Simulation summary

Formula	Space group	System	Functional	Remark	Result
ordered Hf0.25Zr0.75O2	P-42m, #111	-1% equibiaxial strain in (001)	DFT-LDA	-	energy relative to the unstrained cell 3.991 meV/atom; mean in-plane stress, positive in tension -6.027 GPa
Li2TaNbO6	C2, #5	+2.4% axial strain in the [010] direction	SevenNet-l3i5+D3(BJ) (machine-learned potential)	-	energy relative to the unstrained cell 3.298 meV/atom; uniaxial stress, positive in tension 3.729 GPa
ordered Sn0.25Ge0.125Si0.625	Cm, #8	-2% axial strain in the [100] direction	DFT (PBEsol)	-	energy relative to the unstrained cell 3.118 meV/atom; uniaxial stress, positive in tension -2.078 GPa
WMo2S6	-	sheet, biaxial strain ε∥ = +2.4%	Stillinger-Weber (force field)	-	energy relative to the unstrained cell 13.38 meV/atom; mean in-plane stress, positive in tension 2.984 N/m
In7P5As2	R3m, #160	+1.2% axial strain in the [0001] direction	DFT (PBEsol)	-	energy relative to the unstrained cell 1.152 meV/atom; uniaxial stress, positive in tension 1.198 GPa
ordered Ge0.5Sn0.5Se2	-	sheet, biaxial strain ε∥ = +0.8%	DFT (PBE)	-	energy relative to the unstrained cell 1.255 meV/atom; mean in-plane stress, positive in tension 0.637 N/m
Cs2Pb2Br3Cl3	R-3m	-1% biaxial strain in the (0001) plane	rev-vdW-DF2	-	energy relative to the unstrained cell 0.563 meV/atom; mean in-plane stress, positive in tension -0.224 GPa
TaW3Si8	I4/mmm, #139	uniaxial [001] strain of +3%, laterally clamped	MACE-MPA-0 (machine-learned potential)	-	energy relative to the unstrained cell 23.32 meV/atom; uniaxial stress, positive in tension 17.25 GPa
Cu2ScAlO4	C2/m	+1% uniaxial strain along [010], other dimensions held	DFT (PBEsol)	-	energy relative to the unstrained cell 0.663 meV/atom; uniaxial stress, positive in tension 2.295 GPa
LaRe3Si2	P6/mmm, #191	+3% equibiaxial strain in (0001)	DFT (PBEsol)	doubtful	energy relative to the unstrained cell 30.19 meV/atom
ordered W0.25Mo0.75S2	Pmm2, #25	-1% equibiaxial strain in (010)	GFN1-xTB (tight binding)	doubtful: it relaxed to a cell whose proportions differ from the given one's by over 8%	energy relative to the unstrained cell 2.240 meV/atom; mean in-plane stress, positive in tension -2.080 GPa
InN	F-43m	-3% biaxial strain in the (001) plane	r2SCAN meta-GGA	-	energy relative to the unstrained cell 13.47 meV/atom; mean in-plane stress, positive in tension -4.641 GPa
Rb3Ca2Cl7	I4/mmm, #139	+2% equibiaxial strain in (110)	PET-MAD-S 1.6 (machine-learned potential)	-	energy relative to the unstrained cell 2.691 meV/atom; mean in-plane stress, positive in tension 0.651 GPa
HfSnO4	P2_1/m, #11	-0.5% equibiaxial strain in (010)	PET-OMat-S (machine-learned potential)	-	energy relative to the unstrained cell 0.463 meV/atom; mean in-plane stress, positive in tension -1.256 GPa
ordered W0.75Mo0.25Se2	Imm2, #44	+0.8% equibiaxial strain in (010)	MACE-MPA-0+D3(BJ) (machine-learned potential)	-	energy relative to the unstrained cell 1.808 meV/atom; mean in-plane stress, positive in tension 1.729 GPa
lanthanum sulfide (La2S3)	Pnma, #62	+0.5% equibiaxial strain in (001)	DFT-LDA	-	energy relative to the unstrained cell 0.373 meV/atom; mean in-plane stress, positive in tension 0.726 GPa
RbKS3	Cmc2_1, #36	+3% axial strain in the [001] direction	DFT (PBEsol)	-	energy relative to the unstrained cell 1.049 meV/atom; uniaxial stress, positive in tension 0.431 GPa
Bi2VAsO8	I-4, #82	+1.6% biaxial strain parallel to (110), zero out-of-plane strain	DFT (PBE)	-	energy relative to the unstrained cell 5.192 meV/atom; mean in-plane stress, positive in tension 4.022 GPa
ordered HgSe0.75S0.25	P-43m, #215	-2.4% equibiaxial strain in (001)	PET-MAD-S 1.6+D3(BJ) (machine-learned potential)	-	energy relative to the unstrained cell 3.143 meV/atom; mean in-plane stress, positive in tension -0.726 GPa
InGaSeTe	P3m1, #156	[0001], [11-20] shear strain component = +1.5%	PBE+D3(BJ)	-	energy relative to the unstrained cell 0.210 meV/atom; shear stress 0.149 GPa
BiSb3SeTe5	Cm, #8	+1.2% equibiaxial strain in (100)	PBE+D3(BJ)	-	energy relative to the unstrained cell 1.903 meV/atom; mean in-plane stress, positive in tension 0.818 GPa
gamma-GaSe	R3m	-1% biaxial strain in the (0001) plane	SevenNet-0+D3(BJ) (machine-learned potential)	-	energy relative to the unstrained cell 1.536 meV/atom; mean in-plane stress, positive in tension -0.999 GPa
Nb4BPTe2	P-3m1, #164	+1.5% equibiaxial strain in (0001)	PET-OMat-S (machine-learned potential)	-	energy relative to the unstrained cell 5.877 meV/atom; mean in-plane stress, positive in tension 3.392 GPa
WMn3Co4P4	Pm, #6	+2.25% equibiaxial strain in (100)	DFT (PBE)	doubtful	energy relative to the unstrained cell 12.24 meV/atom